a single Ni adatom at a close-packed step on the Ag(100) surface was studied in transition-state theory on PBEsol with r2SCAN+rVV10's prefactor (remark: the same calculation in r2SCAN+rVV10 missed its lab check on barriers; the adatom is metastable, as it's lower once it enters or rearranges the surface; functionals disagree on its spin), where its edge-diffusion jump rate per path along the base of the step at 25 °C equals 570 s⁻¹, its edge-diffusion jump rate per path along the base of the step at 100 °C equals 55000 s⁻¹, its edge-diffusion jump rate per path along the base of the step at 250 °C equals 1e+07 s⁻¹ and its edge-diffusion jump rate per path along the base of the step at 400 °C equals 1.8e+08 s⁻¹. a single Ir adatom at an A step (with a square microfacet) of Os(0001) was studied in transition-state theory on r2SCAN+rVV10 (remark: this method missed its lab check on barriers), where its edge-diffusion jump rate per path along the base of the step at 25 °C equals 2.2e-13 s⁻¹, its edge-diffusion jump rate per path along the base of the step at 100 °C equals 2.8e-08 s⁻¹, its edge-diffusion jump rate per path along the base of the step at 250 °C equals 0.018 s⁻¹ and its edge-diffusion jump rate per path along the base of the step at 400 °C equals 30 s⁻¹. Within transition-state theory on RPBE with r2SCAN+rVV10's prefactor, Fe/Ir(111) (single adatom, B step, triangular microfacet) (remark: the same calculation in r2SCAN+rVV10 missed its lab check on barriers) is found to have an edge-diffusion jump rate per path along the base of the step at 25 °C of 4200 s⁻¹, an edge-diffusion jump rate per path along the base of the step at 100 °C of 250000 s⁻¹, an edge-diffusion jump rate per path along the base of the step at 250 °C of 2.6e+07 s⁻¹ and an edge-diffusion jump rate per path along the base of the step at 400 °C of 3.4e+08 s⁻¹. a single Bi adatom at a close-packed step on the Rh(100) surface was studied in transition-state theory on r2SCAN+rVV10 with PBEsol's prefactor (remark: this method missed its lab check on barriers; the program warned about an electronic state; the slab's magnetism may be an artefact), where its edge-diffusion jump rate per path along the base of the step at 25 °C equals 3300 s⁻¹, its edge-diffusion jump rate per path along the base of the step at 100 °C equals 190000 s⁻¹, its edge-diffusion jump rate per path along the base of the step at 250 °C equals 2e+07 s⁻¹ and its edge-diffusion jump rate per path along the base of the step at 400 °C equals 2.7e+08 s⁻¹.